We ran rVV10 on Ga2Te2ClBr (P-1, No. 2) (P-1 order with 50% unlike pairs) and found that its hole eff. mass (directional harmonic avg.) is 0.613 m_0 and its total energy with respect to the Cm-ordered phase is 0.298 meV atom⁻¹.
We ran rev-vdW-DF2 on CeIrAl4Ga2 (P4/mmm) (+6.75% shear strain between [110] and [001]) (remark: doubtful: the run may have ended in a false, metastable or unconverged electronic or spin state) and found that its density of states N(E) averaged over approximately EF ± 0.2 eV is 0.707 states/eV per atom.